Simulation summary

cubic RbK₂IrH₆ (Fm3̄m, #225)
functional: r2SCAN
volume: 15 Å³ per atom

monoclinic LiMn₃Cl₈ (C2/m, #12)
functional: HSE06
sizes of the largest moments within atomic spheres (Mn): 4.45 μB
sizes of the largest moments within atomic spheres (Cl): 0.10 μB

rhombohedral Y₈SnGe₃Te₄ (R3̄m, #166)
functional: r2SCAN+rVV10
states at the Fermi level per eV per atom of its element (Y 4d): 0.13
states at the Fermi level per eV per atom of its element (Sn 5s): 0.00
states at the Fermi level per eV per atom of its element (Sn 5p): 0.16
states at the Fermi level per eV per atom of its element (Ge 4s): 0.00
states at the Fermi level per eV per atom of its element (Ge 4p): 0.11
states at the Fermi level per eV per atom of its element (Te 5s): 0.00

cubic Cs₂NaNpBr₆ (Fm3̄m, #225)
functional: HSE06
computed band gap: 3.7 eV